zirconium (space group No. 194), Ru substituting for Zr at an ⟨a⟩-type edge dislocation on the prismatic plane, dislocation with 1/3⟨11-20⟩ Burgers vector on the (1-100) slip plane, line sense along [0001], supercell length 10.2 Å per defect along the line / DFT (PBEsol) / shortest interatomic distance to Ru in the bulk crystal 2.66 Å / Lowdin charge of Ru, bulk 0.07 e